{"formula": "Cs4RbKAs2", "sg": "P-62m", "xc": "DFT-HSE06", "volume per atom [A^3/atom]": 46}
{"formula": "skutterudite LaRu4Sb12", "case": "-0.75% uniaxial strain along [001]", "xc": "DFT-r2SCAN", "volume per atom [A^3/atom]": 24}
{"formula": "W6Si3C2N", "sg": "P2", "case": "-0.5% biaxial strain in the (001) plane", "xc": "PET-OMAD-S (machine-learned potential)", "volume per atom [A^3/atom]": 13}
{"formula": "MgSc2Fe", "sg": "P4/mmm", "case": "+1% biaxial strain in the (001) plane", "xc": "DFT-HSE06", "volume per atom [A^3/atom]": 19}
{"formula": "BiSbO2Se", "sg": "Cmmm", "case": "-0.75% biaxial strain in the (001) plane", "xc": "MS1", "volume per atom [A^3/atom]": 18}
{"formula": "Pt5Au3", "sg": "R-3m", "xc": "MACE-MPA-0 (machine-learned potential)", "volume per atom [A^3/atom]": 16}
{"formula": "LaTiFe2Ge2", "sg": "P-3m1", "xc": "DFT-PBEsol", "volume per atom [A^3/atom]": 17}
{"formula": "V6MoFe", "sg": "Cmmm", "xc": "SCAN+rVV10", "volume per atom [A^3/atom]": 13}